First-principles data

1. Cr4AlGeC2 (P-6m2, no. 187): SevenNet-l3i5 (machine-learned potential) volume 11.1 Å³/atom
2. YFeF6 (C2/m, no. 12), isolated sheet, 1 layer thick: r2SCAN+rVV10 ionization potential 8.76 eV